- Ru, (10-10) slab, thickness ≈ 12 Å, Ni substituted for the outermost Ru: r²SCAN electronic DOS in a window of about ±0.2 eV centered on the Fermi energy 1.100 states/eV per atom
- WMoGe2Si2 (C2/m), (100) surface, 4.0 Å film: BLYP electronic DOS in a window of about ±0.2 eV centered on the Fermi energy 1.064 states/eV per atom
- Ni-Al compound NiAl (No. 191), (10-11) face, film thickness 10.5 Å: DFT-LDA electronic DOS in a window of about ±0.2 eV centered on the Fermi energy 0.528 states/eV per atom
- Sc2CO (R-3m), (10-10) surface, 3.7 Å film: GGA-PBEsol electronic DOS in a window of about ±0.2 eV centered on the Fermi energy 0.602 states/eV per atom
- PbGe (lead germanide) (No. 216): GGA-PBE electronic DOS in a window of about ±0.2 eV centered on the Fermi energy 0.187 states/eV per atom, average electron speed at the Fermi level 7.899 10⁵ m/s
- ordered In0.5Ga0.5Sb (010) (No. 8), film thickness 11.6 Å: GGA-PBEsol (remark: doubtful) electronic DOS in a window of about ±0.2 eV centered on the Fermi energy 0.369 states/eV per atom
- RhSi (rhodium silicide) (No. 14), (010) face, film thickness 4.6 Å: GGA-PBE electronic DOS in a window of about ±0.2 eV centered on the Fermi energy 0.428 states/eV per atom
- MnP-type NiSi (001), film thickness 11.0 Å: GGA-PBE electronic DOS in a window of about ±0.2 eV centered on the Fermi energy 0.380 states/eV per atom